DFT-PBEsol gives Ga2AlN3 (P6_3mc, #186) (+2.25% shear strain between [0001] and [11-20]) a static permittivity of 9.8.
DFT-PBEsol predicts that Ga2Al4PAs5 (P3m1, #156) has a transverse speed of sound in a polycrystal of 3.174 km/s and an elastic Debye temperature of 372.9 K.
DFT-r2SCAN gives ZnCd2Hg3S3Te3 (Cm, #8) (+1% biaxial strain in the (001) plane, other dimensions held) a mean distance to the nearest neighbour of 2.555 Å, a shortest distance from Te to its first shell of neighbours of 2.632 Å and a longest distance from Te to its first shell of neighbours of 2.841 Å.
PBEsol+D3(BJ)-ATM predicts that cubic perovskite YAlO3 (remark: without LO-TO splitting) has a top optical phonon of 812 cm-1.
DFT-PBEsol predicts that TlGaPAs (I-4m2) has a density of 6.365 g/cm³, a mean distance to the nearest neighbour of 2.469 Å, a lattice constant a of 8.207 Å and a lattice constant c of 11.77 Å.
DFT-r2SCAN gives Ag5AuSn2 (Pmm2, #25) an energy of formation of 0.00 eV/atom.
PET-OMat-S+D3(BJ) (machine-learned potential) predicts that hexagonal CdSe (+0.5% uniaxial strain along [0001]) has a lowest optical phonon at the zone centre (negative if imaginary) of 32.72 cm⁻¹.
DFT-r2SCAN predicts that TiSi2O6 (C222, #21) (-3% biaxial strain in the (001) plane) has a calculated band gap of 4.53 eV.